compound	symmetry	system	functional	remark	surface energy [J/m^2]
triclinic AuGe15Se8Te8 (03-2) surface	P1	-	r2SCAN	-	0.20
tetragonal AgAsIn2Te2 (001) surface	I-4m2	-	r2SCAN+rVV10	may be polar	0.90
orthorhombic Ba4MgN6Si2 (011) surface	Fddd	-	r2SCAN+rVV10	-	0.74
CaMgAl	Imma	(121) surface	r2SCAN	-	0.80